* tetragonal BaCaMg in #107: rMGGAC near-Fermi-level density of states (DOS, window half-width ≈ 0.4 eV) 1.011 states/eV per atom
* TiIr5 in Cmmm, neutral Ir vacancy (site 3 of 3), 36-atom cell: PBEsol near-Fermi-level density of states (DOS, window half-width ≈ 0.4 eV) 0.826 states/eV per atom
* orthorhombic HfNbO8Ti2 in #21: PBEsol near-Fermi-level density of states (DOS, window half-width ≈ 0.4 eV) 0.529 states/eV per atom, spin polarization ratio near the Fermi energy 23.40 %, maximum local spin moment 0.166 Bohr magnetons
* Cu9Sn2Sb in C2/m, Ag substituting for Cu (site 1 of 4), 1 in 36: LDA near-Fermi-level density of states (DOS, window half-width ≈ 0.4 eV) 0.289 states/eV per atom
* Y2CuGeBi in P63/mmc, neutral Bi-on-Cu antisite, 30-atom cell: HSE06 near-Fermi-level density of states (DOS, window half-width ≈ 0.4 eV) 0.232 states/eV per atom
* monoclinic InPt4 in #15, Cd_In, 1 of 6 replaced: BEEF-vdW near-Fermi-level density of states (DOS, window half-width ≈ 0.4 eV) 0.710 states/eV per atom
* rhombohedral CNTiV in #160, O_N (next to 6 Ti), 1 of 8 replaced: PBEsol near-Fermi-level density of states (DOS, window half-width ≈ 0.4 eV) 0.473 states/eV per atom
* ZrNi6Si4 in P-6m2, Al substituting for Si (6-fold site), 1 in 12: HSE06 near-Fermi-level density of states (DOS, window half-width ≈ 0.4 eV) 0.351 states/eV per atom